| Compound | Space group | Functional | Remark | Result |
|---|---|---|---|---|
| Ag3MnF7 | Cm | MS-PBEl | - | maximum local spin moment 2.741 Bohr magnetons |
| P2O2Se | I4/mmm | vdW-DF-cx | - | calculated VBM–CBM gap 0.00 eV |
| Pb2SnHf3O9 | Cmmm | LAK | doubtful: it includes the strain energy of another functional's geometry | heat of formation -2.84 eV/atom |
| MgPb4S3Se2 | I4/mmm | GGA-PBEsol | doubtful | orientationally averaged effective hole mass (harmonic average) 0.158 m₀ |